P on Si's site next to S on O's site in alpha-quartz SiO2 (P3221) (charge -1) was studied in DFT (r2SCAN) (remark: such values missed their lab check), where its initial-state ΔE_B(O 1s), defective minus perfect crystal, for a single atom 2.3 Å from the defect centre (lower signed value of 2 site types there) equals -0.83 eV, its initial-state O 1s core-level binding energy shift relative to the pristine crystal for an atom 2.3 Å from the defect center (higher value of 2 inequivalent site types at that distance) equals -0.60 eV, its initial-state O 1s BE shift vs. pristine bulk (one atom, 2.8 Å from defect center) equals -1.19 eV, its initial-state O 1s core-level binding energy shift relative to pristine bulk for an atom 3.1 Å from the defect center (3rd highest value among 3 inequivalent site types at that distance) equals -1.17 eV, its initial-state O 1s core-level binding energy shift relative to the pristine crystal for an atom 3.1 Å from the defect center (2nd highest value among 3 inequivalent site types at that distance) equals -1.11 eV and its initial-state O 1s ΔBE referenced to the defect-free host (1 atom, distance to defect center 3.1 Å, algebraic maximum over 3 nonequivalent sites at that distance) equals -0.90 eV.